First-principles data

crystal	space group	case	method	remark	result
dimolybdenum carbide	P3̄1m	substitutional rhenium impurity at the molybdenum site (Re_Mo), 1/18 substitution	r2SCAN meta-GGA	-	near-Fermi-level density of states (DOS, window half-width ≈ 0.4 eV) 0.632 states/eV per atom
TiNi₃Ge₂	P6₃/mmc	substitutional silicon impurity at the germanium site (Si_Ge), 1/12 substitution	r2SCAN+rVV10	-	near-Fermi-level density of states (DOS, window half-width ≈ 0.4 eV) 0.673 states/eV per atom
CaHf4S8	R-3m	neutral Hf vacancy (site 2 of 2), 26-atom cell	MS-B86bl	-	near-Fermi-level density of states (DOS, window half-width ≈ 0.4 eV) 0.356 states/eV per atom
Mn₃Fe₄Pd₃Ni₄	P4mm	-	BEEF-vdW	-	near-Fermi-level density of states (DOS, window half-width ≈ 0.4 eV) 0.872 states/eV per atom; electron spin polarization in an energy window around EF -63.27 %; maximum local spin moment 3.807 μB
Ta₄V₂Si₅	C2/c	-	BEEF-vdW	-	near-Fermi-level density of states (DOS, window half-width ≈ 0.4 eV) 0.553 states/eV per atom
Co₈Li₃ZnGe₄	I4/mmm	-	BEEF-vdW	-	near-Fermi-level density of states (DOS, window half-width ≈ 0.4 eV) 0.619 states/eV per atom
TiWB2	Pmc21	neutral B interstitial, 32-atom cell	r2SCAN+SOC	-	near-Fermi-level density of states (DOS, window half-width ≈ 0.4 eV) 0.217 states/eV per atom
Mn₂Ga₃	P4/m	substitutional tin impurity at the gallium site (Sn_Ga) (next to 8 Ga and 4 Mn), 1/18 substitution	HSE06 hybrid DFT	-	near-Fermi-level density of states (DOS, window half-width ≈ 0.4 eV) 0.365 states/eV per atom; electron spin polarization in an energy window around EF -27.05 %; maximum local spin moment 3.955 μB
Hf2Cr3Si	P63/mmc	Ge substituting for Si, 25% Ge	DFT-LDA	-	near-Fermi-level density of states (DOS, window half-width ≈ 0.4 eV) 0.933 states/eV per atom
CuNiIrS4	Imma	-	r2SCAN+SOC	-	near-Fermi-level density of states (DOS, window half-width ≈ 0.4 eV) 0.458 states/eV per atom
titanium monotelluride	P4/nmm	neutral tellurium vacancy defect (Vac_Te), calculated in a cell of 32 atoms	HSE06+D3(BJ)	-	near-Fermi-level density of states (DOS, window half-width ≈ 0.4 eV) 0.529 states/eV per atom
γ′-trinickel aluminide	-	substitutional lithium impurity at the aluminum site (Li_Al), 1/8 substitution	GGA-PBEsol	-	near-Fermi-level density of states (DOS, window half-width ≈ 0.4 eV) 1.006 states/eV per atom; total spin moment per cell 6.715 μB; maximum local spin moment 0.326 μB
LaScGa₆	P4/mmm	substitutional tin impurity at the gallium site (Sn_Ga) (next to 8 Ga and 4 La), 1/24 substitution	HSE06 hybrid DFT	-	near-Fermi-level density of states (DOS, window half-width ≈ 0.4 eV) 0.355 states/eV per atom
MnCo₂Ge	Fm3̄m	substitutional aluminum impurity at the manganese site (Al_Mn), 25% Al substitution	HSE06 hybrid DFT	-	near-Fermi-level density of states (DOS, window half-width ≈ 0.4 eV) 0.322 states/eV per atom; electron spin polarization in an energy window around EF -12.14 %; total spin moment per cell 17.59 μB; maximum local spin moment 3.646 μB
Nb₆TeS	Pm3̄	-	GGA-PBEsol	-	near-Fermi-level density of states (DOS, window half-width ≈ 0.4 eV) 0.552 states/eV per atom; isotropic shear modulus μ (Hill approximation) 84.81 GPa; Young's modulus (Voigt–Reuss–Hill average) 219.8 GPa; highest Gamma-point phonon wavenumber of the calculated cell 287.5 cm-1; Poisson's ratio (Hill) 0.296; polycrystalline longitudinal sound velocity 5.735 km/s
BaPtIn₂	P2₁/m	-	r2SCAN meta-GGA	-	near-Fermi-level density of states (DOS, window half-width ≈ 0.4 eV) 0.423 states/eV per atom
LiSr₃Ru₂O₉	P3̄	substitutional barium impurity at the strontium site (Ba_Sr) (site 1 of 2), 1/9 substitution	vdW-DF2	-	near-Fermi-level density of states (DOS, window half-width ≈ 0.4 eV) 0.602 states/eV per atom
ZrNbCN	P4mm	Hf substituting for Nb (next to 1 C and 5 N), 25% Hf	r2SCAN+D3(BJ)-ATM	-	near-Fermi-level density of states (DOS, window half-width ≈ 0.4 eV) 0.320 states/eV per atom
Mg6In2N	P4/mmm	Sn substituting for In, 1 in 8	r2SCAN+D3(BJ)	-	near-Fermi-level density of states (DOS, window half-width ≈ 0.4 eV) 0.292 states/eV per atom
La₆Ir₂CoAu	R3	substitutional palladium impurity at the gold site (Pd_Au), 1/4 substitution	AM05	-	near-Fermi-level density of states (DOS, window half-width ≈ 0.4 eV) 0.773 states/eV per atom
Ir₂Si	Pnma	substitutional platinum impurity at the iridium site (Pt_Ir) (site 1 of 2), 1/16 substitution	MS0	-	near-Fermi-level density of states (DOS, window half-width ≈ 0.4 eV) 0.481 states/eV per atom
RuCoCu2Al6	P3m1	-	r2SCAN meta-GGA	-	near-Fermi-level density of states (DOS, window half-width ≈ 0.4 eV) 0.385 states/eV per atom
Pt₂Al₃	P3̄m1	substitutional arsenic impurity at the platinum site (As_Pt), 1/18 substitution	vdW-DF3-opt1	-	near-Fermi-level density of states (DOS, window half-width ≈ 0.4 eV) 0.235 states/eV per atom
GaAl₄Se₇	Pmn2₁	-	OFR2	doubtful: the average over energy may be far from the value at the Fermi level itself, and can even change the other way	near-Fermi-level density of states (DOS, window half-width ≈ 0.4 eV) 0.230 states/eV per atom
LaZnIn	P6₃mc	-	r2SCAN meta-GGA	-	near-Fermi-level density of states (DOS, window half-width ≈ 0.4 eV) 0.252 states/eV per atom
ZrWO₄	I4₁/amd	neutral interstitial zirconium (Zrᵢ), calculated in a cell of 24 atoms	r2SCAN-L	doubtful: a label or description may not fit the structure that was computed	near-Fermi-level density of states (DOS, window half-width ≈ 0.4 eV) 0.438 states/eV per atom
V3PdCu	I4mm	-	r2SCAN meta-GGA	-	near-Fermi-level density of states (DOS, window half-width ≈ 0.4 eV) 0.872 states/eV per atom
Ti₃VSi₂Ge₂	Pmmm	-	r2SCAN+SOC	-	near-Fermi-level density of states (DOS, window half-width ≈ 0.4 eV) 0.579 states/eV per atom
Y₃Ru₃Ga₈	C2/m	substitutional calcium impurity at the yttrium site (Ca_Y) (16-fold site), 1/6 substitution	r2SCAN+SOC	-	near-Fermi-level density of states (DOS, window half-width ≈ 0.4 eV) 0.481 states/eV per atom
Mg₂ZrRh	F4̄3m	-	HSEsol	-	near-Fermi-level density of states (DOS, window half-width ≈ 0.4 eV) 0.754 states/eV per atom
HfPt₂S₂Se₄	P3m1	neutral selenium vacancy defect (Vac_Se) (site 3 of 4), calculated in a cell of 36 atoms	rVV10	-	near-Fermi-level density of states (DOS, window half-width ≈ 0.4 eV) 0.238 states/eV per atom
Mg2YCu2Ge2	R-3m	Sn substituting for Ge, 1 in 8	HSE06 hybrid DFT	-	near-Fermi-level density of states (DOS, window half-width ≈ 0.4 eV) 0.180 states/eV per atom